DFT results

| formula | symmetry | theory | result | observed |
|---|---|---|---|---|
| Mg1 Ni2 O5 | Cmcm, #63 | r²SCAN | theoretical density 3.61 g cm⁻³; energy above the convex hull of competing phases 232 meV per atom; atomization energy per atom 4.36 eV/atom; total density of states (TDOS) at EF 0.39 per eV per atom | - |
| Cd1 Mg1 Te2 | P-4m2, #115 | r2SCAN+rVV10 | theoretical density 4.79 g cm⁻³; energy above the convex hull of competing phases 3 meV per atom; atomization energy per atom 2.81 eV/atom | - |
| Al1 Cd1 Sb1 Te1 | R3m, #160 | r2SCAN+rVV10 | theoretical density 4.96 g cm⁻³; energy above the convex hull of competing phases 202 meV per atom; atomization energy per atom 2.76 eV/atom; total density of states (TDOS) at EF 0.14 per eV per atom | - |
| BaV2O6 (barium metavanadate) | C222, #21 | r²SCAN | theoretical density 3.92 g cm⁻³; energy above the convex hull of competing phases -14 meV per atom; atomization energy per atom 6.00 eV/atom | - |
| CdInAlTe4 | I-4 | r2SCAN+rVV10 | theoretical density 5.38 g cm⁻³; energy above the convex hull of competing phases -4 meV per atom; atomization energy per atom 3.03 eV/atom | - |
| B1 Hf4 N3 | Pm-3m, #221 | r2SCAN+rVV10 | theoretical density 13.24 g cm⁻³; energy above the convex hull of competing phases -1 meV per atom; atomization energy per atom 7.67 eV/atom; total density of states (TDOS) at EF 0.26 per eV per atom | - |
| Ge3 Hf5 | P63/mcm, #193 | GGA-PBEsol | theoretical density 12.41 g cm⁻³; energy above the convex hull of competing phases 2 meV per atom; total density of states (TDOS) at EF 0.39 per eV per atom | - |
| Y2CuTe | Cmcm | r2SCAN+rVV10 | theoretical density 6.08 g cm⁻³; energy above the convex hull of competing phases 45 meV per atom; atomization energy per atom 4.71 eV/atom; total density of states (TDOS) at EF 0.45 per eV per atom | - |
| In1 O9 V3 | C2/c, #15 | r2SCAN+U | theoretical density 3.14 g cm⁻³; energy above the convex hull of competing phases 3 meV per atom | - |
| Y3Mg | P63/mmc | r²SCAN | theoretical density 3.94 g cm⁻³; energy above the convex hull of competing phases 59 meV per atom; atomization energy per atom 3.52 eV/atom; total density of states (TDOS) at EF 1.23 per eV per atom | - |
| Pd1 Tb1 Tl1 | P-62m, #189 | BEEF-vdW | theoretical density 11.20 g cm⁻³; total density of states (TDOS) at EF 0.90 per eV per atom | - |
| W7MoSi16O48 | C2 | r2SCAN+U | theoretical density 4.86 g cm⁻³; energy above the convex hull of competing phases 92 meV per atom | - |
| LaTe3 | Cmcm | vdW-DF-cx | theoretical density 6.90 g cm⁻³; energy above the convex hull of competing phases -10 meV per atom; total density of states (TDOS) at EF 0.25 per eV per atom | density = 6.88 g/cm³ (orthorhombic (pseudotetragonal)) |
| P2 Sc3 | Pnma, #62 | r2SCAN+rVV10 | theoretical density 3.48 g cm⁻³; energy above the convex hull of competing phases -22 meV per atom; atomization energy per atom 5.39 eV/atom; total density of states (TDOS) at EF 0.51 per eV per atom | - |
| Sr2SiSe4 | P21/c | r2SCAN+rVV10 | theoretical density 4.45 g cm⁻³; energy above the convex hull of competing phases -36 meV per atom; atomization energy per atom 4.40 eV/atom | - |
| As3 Ge1 Rh4 | Pm, #6 | r²SCAN | theoretical density 9.53 g cm⁻³; energy above the convex hull of competing phases 7 meV per atom; atomization energy per atom 4.85 eV/atom; total density of states (TDOS) at EF 0.40 per eV per atom | - |
| O1 Zn1 Zr3 | Cmcm, #63 | r²SCAN | theoretical density 6.96 g cm⁻³; energy above the convex hull of competing phases -13 meV per atom; atomization energy per atom 5.60 eV/atom; total density of states (TDOS) at EF 0.63 per eV per atom | - |
| Ge1 O4 Pb1 | I41/a, #88 | r2SCAN+rVV10 | theoretical density 8.52 g cm⁻³; energy above the convex hull of competing phases 74 meV per atom; atomization energy per atom 4.50 eV/atom | - |
| Si3 Y1 | Cmcm, #63 | r²SCAN | theoretical density 3.78 g cm⁻³; energy above the convex hull of competing phases 142 meV per atom; atomization energy per atom 4.87 eV/atom; total density of states (TDOS) at EF 0.30 per eV per atom | - |
| Cd1 Hg1 Te2 | I-42d, #122 | r²SCAN | theoretical density 6.67 g cm⁻³; energy above the convex hull of competing phases 5 meV per atom; atomization energy per atom 1.90 eV/atom | - |
| Mo3 O36 Re1 Sc17 | P1, #1 | r²SCAN | theoretical density 4.70 g cm⁻³; energy above the convex hull of competing phases 29 meV per atom; atomization energy per atom 6.79 eV/atom | - |
| ScZrSn | P63/mmc | r²SCAN | theoretical density 6.40 g cm⁻³; energy above the convex hull of competing phases 44 meV per atom; atomization energy per atom 4.91 eV/atom; total density of states (TDOS) at EF 0.98 per eV per atom | - |
| Al2S3 (aluminum sulfide) | Cc, #9 | r²SCAN | theoretical density 2.28 g cm⁻³; energy above the convex hull of competing phases -68 meV per atom; atomization energy per atom 4.45 eV/atom | Al2S3 (P61): cohesive energy = 4.59 eV per atom (heats of formation); Al2S3 (wurtzite): density = 2550 kg/m³ |
| Rh5 Si1 V2 | Pbam, #55 | r²SCAN | theoretical density 10.03 g cm⁻³; atomization energy per atom 5.73 eV/atom; total density of states (TDOS) at EF 0.75 per eV per atom | - |